First-principles data

crystal	system	theory	remark	result
SiO$_2$ (amorphous, free surface OH: 1.4 nm⁻²)	etch step (*O)2Si(OH)2 + H2O(g) → (*O)Si(OH)3 + *OH (H2O breaking the Si-O back bond; once the site has reacted with 1 H2O), scission of the 1.61 Å bond at the Si with starting Si-O bonds of 1.61, 1.63, 1.63 and 1.64 Å, in-plane cell area 1.45 nm²	rev-vdW-DF2//r2SCAN+rVV10	not checked against measurements; one patch of a glass that a learned potential made; one site of one small amorphous model; the surface is metastable, as it has a lower form	pre-reaction adsorption energy (negative = favorable) -0.69 eV; energy change on forming the product from the separated reactants -0.39 eV; ΔE$_{rxn}$ (separated reactants → product, best site found) -0.72 eV
m-HfO$_2$	H-vacancy pair (H$_{\mathrm{i}}$–V$_{\mathrm{Hf}}$), total magnetic moment 1 μB for q = -2 and 0 μB for q = -3	DFT (r2SCAN)	one charge is never the lowest (negative U); this method missed its lab check	ε(-3/-2) − E$_v$ 0.83 eV; E$_c$ − ε(-3/-2) 3.76 eV